Crystal & Symmetry & Case & Functional & Result \\
\hline
MgMnP & #129 & - & r²SCAN & lattice parameter along the a axis 3.711 Å; lattice parameter c 6.335 Å; theoretical density 4.196 g/cm3; mean nearest-neighbor separation 2.484 Å; smallest interatomic separation 2.413 Å \\
F5H2K2OV & #15 & Mn replacing vanadium, 1 in 4 & GGA-PBEsol & lattice parameter along the a axis 9.695 Å; b-axis lattice constant 7.910 Å; lattice parameter c 7.825 Å; mean dopant-site bond length (CN = 6) 2.021 Å; relative change in volume per atom 0.300 % \\